First-principles data

## I4/mcm W5Si3(100) on P4/nmm InBi(001)
r2SCAN+rVV10 results
work of separation: 1.55 J m⁻²
minimum interfacial distance: 2.82 Å
work function of the film minus that of the substrate: 0.0303 eV